Calculated properties

Within HSE06, a S–Sb defect pair (SSi–SbSi) in c-elemental silicon (charge 0, spin 1/2, about C3v symmetry, nucleus: Si with 4 Si at 2.34 to 2.36 Å, 5.83 Å from the atom with the most spin, mean of 3 alike) (remark: the cell is far too small for this state; the isotropic part lacks core polarization) is found to have a ²⁹Si isotropic hyperfine coupling constant of -20.0 MHz and a b(²⁹Si) (A∥ = a + 2b) of -0.36 MHz.
A substitutional Ag impurity at the Si site (AgSi) in beta-trisilicon tetranitride (charge 0, spin 3/2, about Cs symmetry, nucleus: Si with 4 N at 1.67 to 1.75 Å, 3.61 Å from the atom with the most spin, mean of 2 alike) was studied in r2SCAN on HSE06 geometries (remark: the isotropic part lacks core polarization), where its ²⁹Si isotropic hyperfine coupling constant equals 3.71 MHz and its b(²⁹Si) (A∥ = a + 2b) equals 0.23 MHz.
Within HSE06, a Ge–Zr defect pair (GeSi–ZrSi) in quartz (silicon(IV) oxide) in #154 (charge -1, spin 1/2, about C1 symmetry, nucleus: Si with 4 O at 1.59 to 1.64 Å, 3.08 Å from the atom with the most spin) (remark: a lower, rearranged state exists; the isotropic part lacks core polarization) is found to have a ²⁹Si isotropic hyperfine coupling constant of -18.7 MHz and a b(²⁹Si) (A∥ = a + 2b) of -2.24 MHz.
A C–O defect pair (CSi–OC) in 4H-carborundum (4H polytype, charge +1, spin 1/2, on the hexagonal site of C and the quasi-cubic site of Si, about Cs symmetry, nucleus: Si with 4 C at 1.87 to 1.91 Å, 2.67 Å from the atom with the most spin, mean of 2 alike) was studied in r2SCAN on HSE06 geometries (remark: the isotropic part lacks core polarization), where its ²⁹Si isotropic hyperfine coupling constant equals -75.2 MHz and its b(²⁹Si) (A∥ = a + 2b) equals -4.57 MHz.
Within r2SCAN on HSE06 geometries, a substitutional Bi impurity at the Hf site (BiHf) in tetragonal HfSiO₄ (hafnium(IV) silicate) in #141 (charge 0, spin 1/2, about D2d symmetry, nucleus: Si with 4 O at 1.62 to 1.63 Å, 3.03 Å from the atom with the most spin, mean of 2 alike) (remark: the isotropic part lacks core polarization) is found to have a ²⁹Si isotropic hyperfine coupling constant of 5.07 MHz and a b(²⁹Si) (A∥ = a + 2b) of -0.53 MHz.
Mn at an interstitial site (Mnᵢ) in zincblende SiGe (an ordered alloy, charge 0, spin 3/2, about C3v symmetry, nucleus: Si with 4 Ge at 2.38 to 2.40 Å, 4.64 Å from the atom with the most spin, mean of 3 alike) was studied in PBEsol on HSE06 geometries (remark: the ground state is unsure; the isotropic part lacks core polarization), where its ²⁹Si isotropic hyperfine coupling constant equals -4.85 MHz and its b(²⁹Si) (A∥ = a + 2b) equals -0.38 MHz.